compound  symmetry  case  method  remark  isotropic hyperfine coupling constant of ¹⁷⁷Hf [MHz]  b(¹⁷⁷Hf) in A∥ = a + 2b [MHz]
monoclinic HfO2  P21/c  vacancy of O, charge -1, spin 1/2, on the O site with 4 Hf at a mean 2.20 Å, about C1 symmetry, nucleus: Hf with 6 O at 2.08 to 2.26 Å, with the most spin  HSE06  hardly checked against measurements for such a metal; the orbital term is left out, and may be large; the isotropic part lacks core polarization  -11.6  6.63